Calculated properties

Calculations on cubic Li<sub>3</sub>Pd<sub>4</sub>Be<sub>16</sub>Al (space group P-43m) with GGA-PBEsol yield a phonon-limited electrical resistivity at room temperature in the lowest-resistivity direction of 13.61 μΩ-cm, a resistivity anisotropy ρ<sub>max</sub>/ρ<sub>min</sub> of 1.00, a ρ<sub>ph</sub>(77 K) from Ziman's resistivity formula of 0.71 μΩ-cm, a temperature coefficient of resistivity (TCR) due to electron-phonon scattering at room temperature of 0.510 % per K, an electron momentum relaxation time at room temperature (Drude model) of 23.1 fs and an unscreened plasma energy ħω_p calculated with the PBEsol functional of 3.95 eV.
Calculations on orthorhombic MnAs<sub>2</sub> (space group I2<sub>1</sub>2<sub>1</sub>2<sub>1</sub>) with r²SCAN yield a rigidity modulus of 15 GPa and a Young's modulus of 41 GPa.
Calculations on trigonal Po<sub>2</sub>Te<sub>3</sub> (10-10) (space group P3<sub>1</sub>21) with r2SCAN+rVV10 yield a surface energy γ of 0.27 J/m^2.
With r²SCAN, we obtain for rhombohedral ScMo<sub>6</sub>As<sub>2</sub>Se<sub>6</sub> (space group R-3) a crystal density of 6.90 g/cm^3, an energy relative to competing phases of 170 meV atom⁻¹ and a N(E<sub>F</sub>) of 0.44 per eV per atom.
Calculations on tetragonal Li<sub>2</sub>CuVS<sub>4</sub> (space group P-42m) with HSE06 yield a theoretical band gap of 2.40 eV.
Calculations on cubic Co<sub>2</sub>Pt<sub>3</sub>O<sub>8</sub> (space group P4<sub>3</sub>32) with r²SCAN yield an incompressibility of 147 GPa.
Calculations on rhombohedral La<sub>7</sub>Ti<sub>8</sub>O<sub>24</sub> (space group R32) with r²SCAN yield a formation energy of -3.55 eV/atom.
Calculations on rhombohedral Ni<sub>5</sub>Ti<sub>3</sub>O<sub>12</sub> (space group R3) (double counting: fixed, bands: r2scan, kelvin: 600, wavelength: 633) with r2SCAN+DMFT at 600 K with no U on the anions and a fixed double counting yield a DMFT reflectance at 633 nm of 24 %, a DMFT absorption coefficient at 633 nm of 12.4 per μm, a photon energy at which an insulator's DMFT absorption coefficient reaches 5 μm⁻¹ of 0.8 eV and a solar-weighted absorptance of the 200-nm-thick insulator film from dynamical mean-field theory of 84 %.
With HSE06, we obtain for cubic La<sub>3</sub>Au<sub>3</sub>Bi<sub>2</sub>Sb<sub>2</sub> (space group I2<sub>1</sub>3) a magnetic moment of 0.00 μB per atom.
With r²SCAN, we obtain for monoclinic Mg<sub>2</sub>AlF<sub>7</sub> (20-1) (space group C2/m) an ionization energy of 9.47 eV.
Calculations on trigonal YZr<sub>3</sub>MoTc<sub>7</sub> (space group P3m1) (spin-orbit: if heavy) with r²SCAN yield a logarithmic moment ω<sub>log</sub> of the Eliashberg spectral function at the r2SCAN level, after any spin-orbit correction of 10.3 meV, a clean-limit London penetration depth (r2SCAN, with any spin-orbit correction) of 88 nm, a clean-limit coherence length of 10 nm, a r2SCAN Fermi-surface spread of the superconducting gap Δ<sub>k</sub>, including any spin-orbit correction of 23 % and a λ⟨ω²⟩ (r2SCAN, with any SOC correction) of 315 meV².
With r2SCAN+rVV10, we obtain for tetragonal Zn<sub>2</sub>SiSe<sub>4</sub> (space group I-4) an incompressibility of 50 GPa.